Computed values

We ran r2SCAN+SOC on Nb2Pt3Zn [P4/mmm, no. 123] and found that its density of states within about 0.4 eV of the Fermi level is 0.441 states/eV per atom.